DFT results

1. cubic K4MgU3O12 (Im-3m, #229): r2SCAN + spin-orbit coupling valence spin splitting 0.00 meV, valence spin splitting coefficient α 0.00 eV Å, conduction spin splitting 0.00 meV, conduction spin splitting coefficient α 0.00 eV Å
2. InIrCl6 (C2): r2SCAN + spin-orbit coupling valence spin splitting 43 meV, conduction spin splitting 26 meV, conduction spin splitting coefficient α 0.08 eV Å
3. orthorhombic SrY2Se4 (Cmcm, #63): r2SCAN + spin-orbit coupling valence spin splitting 0.00 meV, valence spin splitting coefficient α 0.00 eV Å, conduction spin splitting 0.00 meV, conduction spin splitting coefficient α 0.00 eV Å
4. tetragonal Cs3Ge2Cl7 (I4/mmm, #139): r2SCAN + spin-orbit coupling valence spin splitting 0.00 meV, valence spin splitting coefficient α 0.00 eV Å, conduction spin splitting 0.00 meV, conduction spin splitting coefficient α 0.00 eV Å
5. orthorhombic Ba5P2O2 (Fmmm, #69): r2SCAN + spin-orbit coupling valence spin splitting 0.00 meV, valence spin splitting coefficient α 0.00 eV Å, conduction spin splitting 0.00 meV, conduction spin splitting coefficient α 0.00 eV Å
6. LaSiP3 (P21/c): r2SCAN + spin-orbit coupling valence spin splitting 0.00 meV, valence spin splitting coefficient α 0.00 eV Å, conduction spin splitting 0.00 meV, conduction spin splitting coefficient α 0.00 eV Å
7. tetragonal TlHCl2 (I4/mcm, #140): r2SCAN + spin-orbit coupling valence spin splitting 0.00 meV, valence spin splitting coefficient α 0.00 eV Å, conduction spin splitting 0.00 meV, conduction spin splitting coefficient α 0.00 eV Å
8. C4H6N3NaO6 (P21/c): r2SCAN + spin-orbit coupling valence spin splitting 0.00 meV, valence spin splitting coefficient α 0.00 eV Å, conduction spin splitting 0.00 meV, conduction spin splitting coefficient α 0.00 eV Å
9. rhombohedral Cs3AuTe2 (R-3c, #167): r2SCAN + spin-orbit coupling valence spin splitting 0.00 meV, valence spin splitting coefficient α 0.00 eV Å, conduction spin splitting 0.00 meV, conduction spin splitting coefficient α 0.00 eV Å
10. Cs2CeSe2Cl2 (I4/mmm): r2SCAN + spin-orbit coupling valence spin splitting 0.00 meV, valence spin splitting coefficient α 0.00 eV Å, conduction spin splitting 0.00 meV, conduction spin splitting coefficient α 0.00 eV Å
11. monoclinic hafnium oxide (C2/m, #12): r2SCAN + spin-orbit coupling valence spin splitting 0.00 meV, valence spin splitting coefficient α 0.00 eV Å, conduction spin splitting 0.00 meV, conduction spin splitting coefficient α 0.00 eV Å
12. PbN2I2 (C2/m): r2SCAN + spin-orbit coupling valence spin splitting 0.00 meV, valence spin splitting coefficient α 0.00 eV Å, conduction spin splitting 0.00 meV, conduction spin splitting coefficient α 0.00 eV Å
13. Si (P21/m): r2SCAN + spin-orbit coupling valence spin splitting 0.00 meV, valence spin splitting coefficient α 0.00 eV Å, conduction spin splitting 0.00 meV, conduction spin splitting coefficient α 0.00 eV Å
14. monoclinic TaOSe (P2_1/c, #14): r2SCAN + spin-orbit coupling valence spin splitting 0.00 meV, valence spin splitting coefficient α 0.00 eV Å, conduction spin splitting 0.00 meV, conduction spin splitting coefficient α 0.00 eV Å
15. orthorhombic Li2Mg2(SO4)3 (Pbcn, #60): r2SCAN + spin-orbit coupling valence spin splitting 0.00 meV, valence spin splitting coefficient α 0.00 eV Å, conduction spin splitting 0.00 meV, conduction spin splitting coefficient α 0.00 eV Å
16. orthorhombic lithium hydrosulfide (Ama2, #40): r2SCAN + spin-orbit coupling valence spin splitting 0.00 meV, conduction spin splitting 0.00 meV
17. monoclinic potassium yttrium carbonate (C2/c, #15): r2SCAN + spin-orbit coupling valence spin splitting 0.00 meV, valence spin splitting coefficient α 0.00 eV Å, conduction spin splitting 0.00 meV, conduction spin splitting coefficient α 0.00 eV Å
18. hexagonal SnSeS (P6_3mc, #186): r2SCAN + spin-orbit coupling valence spin splitting 0.00 meV, conduction spin splitting 0.00 meV, conduction spin splitting coefficient α 0.14 eV Å
19. C15H20ClNO3 (P-1): r2SCAN + spin-orbit coupling valence spin splitting 0.00 meV, valence spin splitting coefficient α 0.00 eV Å, conduction spin splitting 0.00 meV, conduction spin splitting coefficient α 0.00 eV Å
20. monoclinic C12H19N3O5 (C2, #5): r2SCAN + spin-orbit coupling valence spin splitting 0.00 meV, conduction spin splitting 0.00 meV
21. I-copper tungsten sulfide: r2SCAN + spin-orbit coupling valence spin splitting 0.00 meV, valence spin splitting coefficient α 0.06 eV Å, conduction spin splitting 35 meV, conduction spin splitting coefficient α 0.36 eV Å
22. monoclinic Na(NH3)2Br (C2/c, #15): r2SCAN + spin-orbit coupling valence spin splitting 0.00 meV, valence spin splitting coefficient α 0.00 eV Å, conduction spin splitting 0.00 meV, conduction spin splitting coefficient α 0.00 eV Å
23. triclinic C12H12FNO3 (P-1, #2): r2SCAN + spin-orbit coupling valence spin splitting 0.00 meV, valence spin splitting coefficient α 0.00 eV Å, conduction spin splitting 0.00 meV, conduction spin splitting coefficient α 0.00 eV Å
24. monoclinic C13H14N4OS (P2_1, #4): r2SCAN + spin-orbit coupling valence spin splitting 1 meV, conduction spin splitting 0.00 meV
25. Rb2Ni2PdS4 (Fmmm): r2SCAN + spin-orbit coupling valence spin splitting 0.00 meV, valence spin splitting coefficient α 0.00 eV Å, conduction spin splitting 0.00 meV, conduction spin splitting coefficient α 0.00 eV Å
26. scheelite-type SrZnF4: r2SCAN + spin-orbit coupling valence spin splitting 0.00 meV, valence spin splitting coefficient α 0.00 eV Å, conduction spin splitting 0.00 meV, conduction spin splitting coefficient α 0.00 eV Å
27. K2Hf(OH)6 (R-3): r2SCAN + spin-orbit coupling valence spin splitting 0.00 meV, valence spin splitting coefficient α 0.00 eV Å, conduction spin splitting 0.00 meV, conduction spin splitting coefficient α 0.00 eV Å
28. tetragonal Ba3Sn2O7 (I4/mmm, #139): r2SCAN + spin-orbit coupling valence spin splitting 0.00 meV, valence spin splitting coefficient α 0.00 eV Å, conduction spin splitting 0.00 meV, conduction spin splitting coefficient α 0.00 eV Å
29. Cs3Sb2I9 (P63/mmc): r2SCAN + spin-orbit coupling valence spin splitting 0.00 meV, valence spin splitting coefficient α 0.00 eV Å, conduction spin splitting 0.00 meV, conduction spin splitting coefficient α 0.00 eV Å
30. monoclinic Ga2SbOCl7 (P2_1/m, #11): r2SCAN + spin-orbit coupling valence spin splitting 0.00 meV, valence spin splitting coefficient α 0.00 eV Å, conduction spin splitting 0.00 meV, conduction spin splitting coefficient α 0.00 eV Å
31. monoclinic C6H3ClF3NO (P2_1/c, #14): r2SCAN + spin-orbit coupling valence spin splitting 0.00 meV, valence spin splitting coefficient α 0.00 eV Å, conduction spin splitting 0.00 meV, conduction spin splitting coefficient α 0.00 eV Å
32. Cs2GeOS2 (C2/m): r2SCAN + spin-orbit coupling valence spin splitting 0.00 meV, valence spin splitting coefficient α 0.00 eV Å, conduction spin splitting 0.00 meV, conduction spin splitting coefficient α 0.00 eV Å